Simulation summary

SrCuO2 in P4/mmm, on the lattice of SrAgO2
functional: PBEsol+DMFT
maximum long-time d-shell magnetic moment in the paramagnetic phase: 0.040 Bohr magnetons
maximum equal-time d-shell moment: 0.541 Bohr magnetons
quasiparticle mass enhancement: 1.039